Q: What does r2SCAN give for Cl in hcp Ru at the symmetric tilt grain boundary with boundary plane (11-23) and rotation axis [1-100] (substituting for Ru 1.4 Å from the boundary plane, one solute atom per 0.83 nm²) (remark: this method missed its lab check)?
A: The solute segregation energy, referenced to a substitutional site in bulk Ru (negative values favour segregation) is -1.18 eV.